DFT results

Task: estimate the r2SCAN meta-GGA result for MgCdZnSnS4 (I-4).
Answer: orientationally averaged effective hole mass (harmonic average) 0.723 m0

Task: estimate the PET-OMat-S (machine-learned potential) result for In<sub>3</sub>S<sub>4</sub> (P-43m, #215).
Answer: elastic-constant Debye temperature T<sub>D</sub> 109.5 K